Pa2Ac2O7 in Fd-3m by r²SCAN → distance between the nearest protactinium and oxygen atoms 2.27 Å, distance between the nearest actinium and oxygen atoms 2.45 Å